First-principles data

SiH2Se (Pnna) by r²SCAN+rVV10 shifted to the HSE06 gap -> refractive index at 589 nm (along a) 2.09, refractive index at 589 nm (along b) 2.03, refractive index at 589 nm (along c) 1.99